DFT results

Formula	Space group	Method	Formation energy [eV per atom]
PdPb2	I4/mcm	PBEsol	-0.21